Calculated properties

HSE06 run on near-interface N_O in an a-HfO₂/a-InGaZn₄O₇ stack, 0.7 Å from interface 2 in a-HfO₂, coordinated by 3 Hf (remark: one site in one model) finished: integrated spin density in charge state +1 = 0.00 Bohr magnetons, length of the shortest bond formed by the N atom, with O, charge state +1 = 1.457 angstrom, IAO-based partial atomic charge on N at total charge +1 = -0.57 e